Q: What does r²SCAN+rVV10//rev-vdW-DF2 give for atomic Mo adsorbed on Mo(110) precovered with 4.5 CN per nm² (1.12 nm² cell) (remark: the same calculation in rev-vdW-DF2 missed its lab check on clean surfaces)?
A: The formation energy with respect to Mo(s) is 0.56 eV and the adsorption energy penalty vs. the clean surface (positive = weaker binding) is -0.62 eV.

Task: estimate the r²SCAN+rVV10//rev-vdW-DF2 result for SiCl adsorbed on Sc/Si-terminated ScSi(010) (axes c < a < b) (remark: the same calculation in rev-vdW-DF2 missed its lab check; a bond is so stretched that an adsorbate may be little more than its pieces).
Answer: E$_f$ [SiH$_4$(g)/HCl(g)/H$_2$(g) reference] -1.97 eV

Q: What does HISS give for interstitial-type H defect near the interface of an orthorhombic Hf$_{0.5}$Zr$_{0.5}$O$_2$(100) layer on non-crystalline SiO$_2$ (4.1 Å into the orthorhombic Hf0.5Zr0.5O2 from interface 1, bonded to 1 O at charge +1, bonded to 1 Hf + 1 Zr at charge -1, Fermi level at the VBM of orthorhombic Hf0.5Zr0.5O2, against H2 molecules) (remark: one site in one model; the H stays a proton, with its electrons on the stack's own atoms; not checked against measurements)?
A: The formation energy (q = 0) is 2.59 eV.

Q: What does RPBE//rev-vdW-DF2 give for CH$_2$CHCH$_2$ on Ni-terminated δ-Ni$_2$Si(100), axes b < a < c (remark: the same calculation in rev-vdW-DF2 missed its lab check)?
A: The formation energy (reference species: CH$_4$(g), H$_2$(g)) is 2.94 eV.

Q: What does r²SCAN+rVV10//rev-vdW-DF2 give for further O atom added to Ir(111) with an existing O coverage of 7.4 atoms nm⁻² (1.61 nm² cell) (remark: the same calculation in rev-vdW-DF2 missed its lab check on clean surfaces)?
A: The formation energy (reference species: H$_2$O(g), H$_2$(g)) is 1.12 eV.

Task: estimate the r²SCAN+rVV10//rev-vdW-DF2 result for ring-C6 adsorbed on Ru(0001) (ring-C6: a ring of bare carbon atoms) (remark: the same calculation in rev-vdW-DF2 missed its lab check).
Answer: formation energy (reference species: CH$_4$(g), H$_2$(g)) 10.53 eV

Task: estimate the DD-PBE0 result for fluorine interstitial defect in a-In-Zn-O, In/Zn = 1/2 (at a site where it rests at charge -1 as a fluoride ion, with F bonded to Zn at 2.08 Å, Zn at 2.26 Å, Zn at 2.29 Å, Zn at 2.31 Å, Fermi level at the conduction band minimum, against ½F2) (remark: a learned potential made the glass; not checked against measurements; one site in one model).
Answer: defect formation energy, q = -1 -3.00 eV

Q: What does optB88-vdW//rev-vdW-DF2 give for OSiO adsorbate on Si-terminated RhSi(011) with the MnP structure (lattice axes b < a < c) (remark: the same calculation in rev-vdW-DF2 missed its lab check)?
A: The E$_f$ [H$_2$O(g)/SiH$_4$(g)/H$_2$(g) reference] is -2.85 eV.

Q: What does DD-PBE0 give for N on O's site in amorphous In-Zn oxide (In:Zn = 1:5) (at an O site originally bonded to Zn at 1.95 Å, Zn at 1.96 Å, Zn at 1.96 Å, Zn at 2.01 Å, Fermi level at the conduction band minimum, against ½N2 and ½O2) (remark: a learned potential made the glass; not checked against measurements, and a related check on crystals missed; one site in one model)?
A: The defect formation energy, q = +1 is 5.58 eV and the defect formation energy, q = -1 is 3.72 eV.

Q: What does DD-PBE0 give for interstitial Cl in amorphous In-Zn oxide (In:Zn = 1:1) (at a site where it rests at charge -1 as a chloride ion, with Cl bonded to Zn at 2.51 Å, In at 2.58 Å, Zn at 2.70 Å, In at 2.80 Å, In at 2.89 Å, Fermi level at the conduction band minimum, against ½Cl2) (remark: a learned potential made the glass; not checked against measurements; one site in one model)?
A: The defect formation energy, q = -1 is -0.90 eV.

Q: What does optB88-vdW//rev-vdW-DF2 give for SiN(C(CH$_3$)(NCH$_3$))(CH$_3$)/Si-terminated NiSi$_2$(111) (remark: the same calculation in rev-vdW-DF2 missed its lab check)?
A: The formation energy referenced to gas-phase CH$_4$, NH$_3$, SiH$_4$ and H$_2$ is 3.20 eV.

Task: estimate the RPBE//rev-vdW-DF2 result for CHCHCHC on Al-terminated θ-CuAl$_2$(001) (remark: the same calculation in rev-vdW-DF2 missed its lab check).
Answer: formation energy (reference species: CH$_4$(g), H$_2$(g)) 5.87 eV